DFT results

ordered PtS₁.₄Se₀.₆ [#156]
functional: rev-vdW-DF2
length of lattice vector a: 3.638 Å
c: 24.80 Å
calculated density: 8.397 g/cm^3
average nearest-neighbor distance ⟨dNN⟩: 2.442 Å
shortest S–X distance (X in the first shell): 2.416 Å
longest S–neighbour distance in the first coordination sphere: 2.426 Å

LaMnAu₂ [#123], under biaxial strain of +1% in the (001) plane
functional: GGA-PBEsol
density of states within about 0.2 eV of the Fermi energy: 0.681 states/eV per atom
average Fermi velocity: 4.270 10⁵ m/s
spin polarization P close to the Fermi level: -29.00 %
maximum local spin moment: 3.934 μB
strain energy: 1.396 meV atom⁻¹
average of the two in-plane principal stresses (tension taken as positive): 0.974 GPa

ordered ZnS₀.₂Te₀.₈ [#160]
functional: GGA-PBE
heat of formation: -0.49 eV per atom

In₃Cu₅O₄ [#12], pressure: 5 GPa
functional: GGA-PBEsol
density of states within about 0.4 eV of the Fermi energy: 0.145 states/eV per atom

ordered Mn₃Ge₀.₅Si₀.₅ [#123], at the lattice parameters of Ru₆GeSi
functional: DFT-LDA
magnetic moment per atom: 1.65 μ_B/atom

PbSi₃ [#160], at the lattice parameters of SnSi₃
functional: GGA-PBEsol
lowest optical-branch frequency at the BZ center (negative for an imaginary mode): 49.23 cm^-1

Mg3Sb2 [P-3m1]
functional: PBE+D3
lowest optical-branch frequency at the BZ center (negative for an imaginary mode): 74.10 cm^-1

B3As3N8 [Pm]
functional: PET-OMat-S+D3(BJ) (machine-learned potential)
heat of formation: 0.06 eV per atom

AlBNAs [Pmm2], on the lattice of AlBNP
functional: r2SCAN+rVV10
density of states within about 0.2 eV of the Fermi energy: 0.141 states/eV per atom

TaNbMo₃ [#160], uniaxial strain ε = +2.4% along [11̄00]
functional: PET-OMat-S (machine-learned potential)
V/N: 16.8 Å3/atom

cubic perovskite potassium tantalate, under biaxial strain of +2% in the (001) plane
functional: rSCAN
strain energy: 14.81 meV atom⁻¹
average of the two in-plane principal stresses (tension taken as positive): 9.257 GPa

ScInO3 [R32], +3% biaxial strain in the (0001) plane
functional: mBJ
harmonic average of the effective mass of holes over crystal directions: 2.843 m₀